At the r²SCAN level, Ca₂Ag₃Ga (Cm) shows an average net Bader charge per Ca atom of 1.39 e, an average net Bader charge per Ag atom of -0.78 e and an average net Bader charge per Ga atom of -0.45 e.